Computed values

| crystal | symmetry | system | method | remark | result | experiment |
|---|---|---|---|---|---|---|
| Al3As2Sb | P3m1 | (11-20) surface, 8.3 Å film | r2SCAN | - | CBM depth below vacuum 4.1 eV | - |
| wurtzite AlN | P63mc | - | HSE06@PBE | - | computed widest DOS gap near the Fermi level EF 5.619 eV; computed ε(lowest unoccupied) − ε(highest occupied) 5.619 eV | band gap = 6.1 eV (direct) |
| BeSe | P63mc, #186 | neutral Se vacancy defect, under -3% of biaxial strain in the (0001) plane, 36-atom cell, Se-rich | MACE-MPA-0+D3(BJ) (machine-learned potential) | - | ΔEf 3.8 eV | - |
| Ag3NaF4 | Pm-3m, #221 | - | PBEsol | doubtful | density of states within about 0.4 eV of the Fermi energy 0.104 states/eV per atom | - |